Calculated properties

When InGaZnO4 (R3m) with Ce on 11.1% of the In sites (1.4×10²¹ cm⁻³) (crystal with Ga and Zn in separate layers, periodic array of neutral dopants, at the undoped r2SCAN lattice, no spin-orbit coupling) is calculated with LAK on r²SCAN geometries (remark: not checked against measurements; dopant states pin the Fermi level, so the carrier count is an estimate), the mean energy of the second-lowest majority-spin Ce f level in the conduction band (above the valence band edge) is 4.43 eV, the bottom of the second-lowest majority-spin Ce f level in the conduction band (above the valence band edge) is 4.24 eV, the top of the second-lowest majority-spin Ce f level in the conduction band (above the valence band edge) is 4.58 eV, the filling of the second-lowest majority-spin Ce f level in the conduction band is 0.0 % and the share on Ce of the second-lowest majority-spin Ce f level in the conduction band is 87 %. We ran ωB97M-V/SMD//B3LYP-D4 on F⁻-induced Ge–O bond scission in the SiGe model cluster GeH(SiH₃)₂-OH in water (associative pathway, 3 additional explicit waters, etchant concentration 1 mol/L) (remark: this method missed its lab check; no saddle was found, so a constrained structure stands in for it) and found that its Gibbs energy of the first transition state relative to the separated reactants (Ge-F forms, 25 °C) is 61.4 kJ/mol. We ran ωB97M(2) with measured sublimation enthalpies and rev-vdW-DF2's formation energy of the solid on the reaction Cu(hfac)(vtms)(g) + 2 Al(CH3)3(g) → CuAl(s) + Al(hfac)(CH3)2(g) + vtms(g) + 1/2 CH3CCH(g) + 5/2 CH4(g) (hfac: hexafluoroacetylacetonate, vtms: vinyltrimethylsilane, SiC5H12) (remark: the same calculation in ωB97M-V missed its lab check) and found that its reaction enthalpy at 298 K is -2.23 eV. When F⁻ attack cleaving the Si-O bond of Si(CH₂Cl)(CH₃)₂-OSiH₃, a cluster model of a silylated oxide or low-k film, in water (associative pathway, 3 additional explicit waters, etchant concentration 1 mol/L) is calculated with r²SCAN-D4/SMD//B3LYP-D4 (remark: this method missed its lab check), the Gibbs energy barrier at 25 °C (largest rise from the reactants or any minimum reached first) is 80.4 kJ/mol and the log10 of the Eyring rate per bond in s⁻¹ (25 °C, 1 mol/L of etchant) is -1.3. We ran PBEsol (partly with r²SCAN force constants) + T-matrix and Boltzmann transport on a Cr atom occupying an In lattice site in indium monoarsenide (1 × 10^20 defects per cm^3, each with charge +1 and 2 unpaired electrons, no phonon scattering by free carriers) (remark: the same calculation in r2SCAN missed its lab check on dopants that give free carriers; the defect's scattering is probably a little low; leaves out scattering by the defect's spin or reorientation; the host's gap nearly or wholly closes in this functional; sensitive to a small gap between the defect's levels) and found that its lattice thermal conductivity at 200 K is 20.3 W/(m K), its lattice thermal conductivity at 400 K is 10.5 W/(m K) and its lattice thermal conductivity at 600 K is 6.81 W/(m K). We ran rev-vdW-DF2//r²SCAN+rVV10 on the reaction Al(NH2)2* + F* + NH3(g) → Al(NH2)3* + HF(g) at the added Al atom (originally bonded to 5 F) on α-AlF3(01-12) with one added AlF3 unit (1.92 nm² cell) (remark: not checked against measurements) and found that its reaction energy of the ligand's uptake is 0.58 eV. We ran LAK on r²SCAN geometries on an O atom (bonded to 3 Ga; 2.75 Å from the defect) at an O vacancy holding one H (charge +1; as H on metal; the missing O was bonded to 3 Ga; nearest metals Ga at 1.6 Å, Ga at 1.9 Å, Ga at 3.0 Å, Ga at 3.2 Å and Ga at 3.6 Å) in amorphous Ga-Zn oxide (Ga:Zn = 5:1) (remark: such values missed their lab check; a learned potential made the glass; includes a lasting rearrangement of the glass) and found that its quadrupole coupling C_Q of ¹⁷O is 4.69 MHz. We ran DFT-r2SCAN on an O atom (bonded to 1 In and 2 Ga; to 2 In and 2 Ga without the defect; 3.15 Å from the defect) at an O vacancy (charge +2; the missing O was bonded to 2 In and 1 Ga; nearest metals Ga at 2.1 Å, In at 2.5 Å, In at 2.7 Å, In at 3.1 Å and In at 3.2 Å) in amorphous In-Ga mixed oxide with a molar In-to-Ga ratio of 3:1 (remark: such values missed their lab check; a learned potential made the glass) and found that its quadrupole coupling C_Q of ¹⁷O is 4.11 MHz and its field-gradient asymmetry η is 0.69. We ran PBE0-D3(BJ)/SMD//B3LYP-D4 on H₃PO₄-mediated Si–O bond scission in the SiO₂ model cluster Si(OSiH₃)F₂-OSiH₃ in water (associative pathway, 2 additional explicit waters, etchant concentration 1 mol/L) (remark: this method missed its lab check) and found that its Gibbs energy barrier at 25 °C (largest rise from the reactants or any minimum reached first) is 63.3 kJ/mol and its log10 of the Eyring rate per bond in s⁻¹ (25 °C, 1 mol/L of etchant) is 1.7. We ran DFT-HSE06 on Al on Si's site next to Si on N's site in β-Si3N4 (space group P63/m) (charge +1, spin 1/2, on the N site with 3 Si at a mean 1.73 Å, about C1 symmetry, nucleus: N with 2 Si at 1.68 to 1.71 Å and 1 Al at 1.79 Å, 2.67 Å from the atom with the most spin) (remark: this charge is never the stable one; the sign means little, as η is near 1) and found that its quadrupole coupling eQVzz/h of ¹⁴N is -1.05 MHz and its field-gradient asymmetry η is 0.99. We ran HISS on N_O in amorphous Ga-Zn oxide (Ga:Zn = 2:1) (at an O site with original bond lengths of 1.83 and 1.84 Å (Ga–O) and 2.02 Å (Zn–O)) (remark: a learned potential made the glass; not checked against measurements, and a related check on crystals missed; one site in one model) and found that its transition level below conduction band (+1/-1) is 1.72 eV and its transition level above valence band (+1/-1) is 2.40 eV. We ran HSE06 ΔSCF on an O atom (bonded to 2 Ga at 1.81 to 1.89 Å and 1 Zn at 1.92 Å; 3.8 Å from the defect's centre; 5.7 Å into the amorphous InGa3Zn2O8 from the other interface) at an O vacancy with added 2 H (charge +2; 5.9 Å into the amorphous InGa3Zn2O8 from the interface) in a stack of amorphous HfO2 on amorphous InGa3Zn2O8 (remark: atoms' shifts narrowly missed their lab check; one small model of the interface; includes a wider rearrangement of the stack; atoms move off their sites; the passivant doesn't stay bonded at the defect) and found that its core-level O 1s binding-energy shift (relative to the same atom without the defect) is -0.22 eV. When the HfSi(210) surface reaction SiBr₃Cl* → SiBr₂Cl* + Br* (Si-terminated slab, cell edges b < c < a) is calculated with optB88-vdW//rev-vdW-DF2 (remark: the same calculation in rev-vdW-DF2 missed its lab check), the activation barrier from the adsorbed reactant is 0.11 eV and the energy of the transition state relative to the gas-phase reactant is -0.85 eV. When the reaction H₂O* → OH* + H* on Si-terminated IrSi(011) (axes b < a < c) precovered with 15.3 Si per nm² (cell cross-section 1.57 nm^2) is calculated with RPBE//rev-vdW-DF2 (remark: the surface itself rearranges; the layer is metastable), the activation barrier from the adsorbed reactant is 0.21 eV and the reverse activation barrier from the separately adsorbed products is 1.94 eV. When an interstitial Pt atom in Al₇BN₈ (space group Cm) (alloy with ordered site occupancies) is calculated with DFT-HSE06 (remark: a further charge may be stable; a lower state may be missing; this method missed its lab check), the highest stable charge is 4 e and the lowest stable charge is -2 e. We ran DFT-PBEsol on the band of the antisymmetric C-H stretch of CH2 bonded to two C (mixed with the antisymmetric C-H stretch of CH2 bonded to C and Si; antisymmetric C-H stretch of CH3 bonded to C; one mode per cell) at the reacting site after the step O-H* + Si(nPr)Cl3 → O-Si(nPr)Cl2* + HCl on hydroxyl-terminated α-Al₂O₃(0001) (15.3 μ-OH/nm²) (supercell cross-section 1.4 nm²) (remark: not checked against measurements; the product may have lower forms) and found that its infrared intensity (per cell, field normal to the surface) is 4.6 km/mol.